Calculated properties

Q: What does r2SCAN meta-GGA give for the Ho-Ir-Sn compound HoIrSn in P-62m?
A: The V_zz at the Sn nucleus is -4.10 ×10²¹ V/m² and the tin electric field gradient (EFG) asymmetry parameter is 0.94.

Q: What does r2SCAN meta-GGA give for the V-Fe-Al compound V3Fe3Al2 in R3m?
A: The nearest-neighbour Fe–Al distance is 2.43 Å, the nearest-neighbour V–Fe distance is 2.45 Å and the nearest-neighbour V–V distance is 2.52 Å.

Task: estimate the r²SCAN+rVV10 shifted to the HSE06 gap result for C12H18N4O2 in C2/c.
Answer: refractive index at 589 nm for light polarized along b 1.61, index of refraction for 589 nm light polarized perpendicular to the bc-plane 1.75 and real part of the refractive index for E ∥ c at 589 nm 1.88

Task: estimate the r²SCAN shifted to the HSE06 gap result for Zn2ScO2(PO4) in C2/c.
Answer: photon energy at which the direct absorption coefficient reaches 1 μm⁻¹ 5.02 eV, computed absorption onset relative to the band gap 0.07 eV, photon energy at which the direct absorption coefficient reaches 10 μm⁻¹ 6.04 eV, direct absorption coefficient at 589 nm 0.00 per μm and limiting efficiency of a 0.5-micrometre-thick solar cell based on the direct absorption spectrum 0.0 %

Q: What does r2SCAN meta-GGA give for Ta8Ir in I4/mmm?
A: The volume-normalised absorption cross-section of a small spherical particle in water over 400–700 nm is 14 μm²/μm³ and the volume-normalised absorption cross-section of a small spherical particle in water over 700–1350 nm is 4.2 μm²/μm³.

Q: What does r2SCAN meta-GGA give for CsNaThF6 in P-3?
A: The ΔH_f is -3.86 eV per atom.

Q: What does r²SCAN+rVV10 give for TlZnSbSe3 in P21/m?
A: The Bader volume averaged over Tl sites is 29.9 Å³, the Bader volume averaged over Zn sites is 13.8 Å³, the Bader volume averaged over Sb sites is 22.5 Å³ and the Bader volume averaged over Se sites is 32.2 Å³.

Q: What does r2SCAN meta-GGA give for the Ca-Ir-In compound CaIr2In5 in Immm?
A: The worst-axis resistivity scaling figure of merit ρ_0 × λ is 22.2 ×10⁻¹⁶ Ω m².

Q: What does r²SCAN+U shifted to the HSE06 gap give for Mn2Ti3W(PO4)6 in R3?
A: The refractive index perpendicular to the c axis at 589 nm is 1.85 and the real part of the refractive index for E ∥ c at 589 nm is 1.60.

Q: What does r2SCAN meta-GGA give for the Sc-Mg-Au compound ScMg3Au12 in P4/mmm?
A: The ⟨q_Bader⟩(Sc) is 1.75 e, the ⟨q_Bader⟩(Mg) is 1.65 e and the ⟨q_Bader⟩(Au) is -0.56 e.

Q: What does r2SCAN meta-GGA give for ScNb2Ru5B2 (scandium niobium ruthenium boride) in Cmmm?
A: The ω_p is 2.89 eV, the Fermi velocity v_F (rms) is 3.37 ×10⁵ m/s, the ρλ is 21.3 ×10⁻¹⁶ Ω m², the lowest free-carrier plasma energy is 2.25 eV, the maximum plasma frequency is 3.73 eV and the product of resistivity and electron mean free path along the most favourable axis is 12.9 ×10⁻¹⁶ Ω m².

Q: What does HSE06 hybrid DFT give for Rb2UTa3O12 (rubidium uranium tantalum oxide) in R-3m?
A: The computed E_g (direct) is 0.38 eV.

Q: What does r²SCAN+rVV10 give for Cs2LiGdCl6 elpasolite?
A: The μ_0M_s is 0.29 T.

Task: estimate the r2SCAN meta-GGA result for the Ca-Ag-In compound Ca3Ag4In4 in Immm.
Answer: nearest-neighbour Ag–In distance 2.77 Å and nearest-neighbour Ca–Ag distance 3.29 Å

Q: What does r2SCAN meta-GGA give for the Ca-Y-Pd compound CaY5Pd6 in Immm?
A: The Bader volume averaged over Ca sites is 13.7 Å³, the Bader volume averaged over Y sites is 15.5 Å³ and the Bader volume averaged over Pd sites is 27.7 Å³.

Q: What does r2SCAN meta-GGA give for the Sr-Ni-Ir compound Sr3Ni2Ir7 in R-3m?
A: The Bader volume averaged over Sr sites is 15.9 Å³, the Bader volume averaged over Ni sites is 11.6 Å³ and the Bader volume averaged over Ir sites is 20.1 Å³.